{"compound": "melt-quenched amorphous As16Sb23Te61", "method": "HSE06", "remark": "a learned potential made the glass", "calculated bandgap energy with band tails omitted [eV]": 1.208}
{"compound": "melt-quenched amorphous Ge36Sb6Te58", "method": "HSE06", "remark": "a learned potential made the glass", "calculated bandgap energy with band tails omitted [eV]": 1.212}
{"compound": "amorphous Ge31Si11Sb10S48", "method": "HSE06", "remark": "a learned potential made the glass", "calculated bandgap energy with band tails omitted [eV]": 2.160}
{"compound": "melt-quenched amorphous Ge21As9Te47.6Se22.4", "method": "HSE06", "remark": "a learned potential made the glass", "calculated bandgap energy with band tails omitted [eV]": 1.477}
{"compound": "amorphous Sb25Te75", "method": "HSE06", "remark": "a learned potential made the glass", "calculated bandgap energy with band tails omitted [eV]": 1.089}
{"compound": "melt-quenched amorphous Ge13Sb21Te58.1S7.9", "method": "HSE06", "remark": "a learned potential made the glass", "calculated bandgap energy with band tails omitted [eV]": 1.340}
{"compound": "amorphous Ge30Si10Sb9Se51", "method": "HSE06", "remark": "a learned potential made the glass", "calculated bandgap energy with band tails omitted [eV]": 1.903}
{"compound": "amorphous Ge21Sb15S64", "method": "HSE06", "remark": "a learned potential made the glass", "calculated bandgap energy with band tails omitted [eV]": 2.947}
{"compound": "amorphous Ge24As19Si13Se34.3Te9.7", "method": "HSE06", "remark": "a learned potential made the glass", "calculated bandgap energy with band tails omitted [eV]": 1.833}
{"compound": "amorphous Ge36Sb19Te45", "method": "HSE06", "remark": "a learned potential made the glass", "calculated bandgap energy with band tails omitted [eV]": 1.208}
{"compound": "amorphous As28Sb11Ge6Se43.5Te11.6", "method": "HSE06", "remark": "a learned potential made the glass", "calculated bandgap energy with band tails omitted [eV]": 1.901}
{"compound": "melt-quenched amorphous As25Te9.8Se65.2", "method": "r2SCAN+D3", "remark": "a learned potential made the glass", "calculated bandgap energy with band tails omitted [eV]": 1.456}